First-principles data

Crystal; Symmetry; Case; Theory; Remark; Result
(11-20) trigonal AlNbCN surface; #156; 4.8 Å film; HSE; -; DOS near E_F (about ±0.2 eV) 0.148 states/eV per atom
orthorhombic NbW2MoS8; #25; Bi on the W site (site 2 of 2), 1 in 4; GGA-PBEsol; -; DOS near E_F (about ±0.4 eV) 0.405 states/eV per atom
B20 PtAl; -; Mn on the Pt site, 1 in 16; HSE; doubtful: it includes the strain energy of another functional's geometry; substitution energy 2.08 eV
(010) monoclinic AgBi2S3Cl surface; #11; 9.9 Å film; HSE06@PBE; -; calculated VBM–CBM gap 2.07 eV
trigonal Ti3WAl2C2; #156; neutral C-site vacancy (next to 6 Ti), 32-atom cell, from the pure elements; AM05; doubtful: it includes the strain energy of another functional's geometry; E_form 3.03 eV
UB2O6; C2; sheet, 1 layer; LDA+U+SOC; -; ionization potential (IP) 8.32 eV
trigonal CoNi2Cu2; #164; Pd on the Co site, 1 in 7; r²SCAN; -; "DOS near E_F (about ±0.4 eV) 0.777 states/eV per atom; spin polarization near the Fermi level -61.94 %; total spin moment m_s of the cell 20.91 μB; maximum site-projected spin moment 2.022 μB"
rhombohedral ordered CrHf0.5Zr0.5N2; #160; Ni on the Cr site (site 1 of 2), 1 in 8; r²SCAN; -; "DOS near E_F (about ±0.4 eV) 0.253 states/eV per atom; spin polarization near the Fermi level -9.46 %; total spin moment m_s of the cell 21.89 μB; maximum site-projected spin moment 2.654 μB"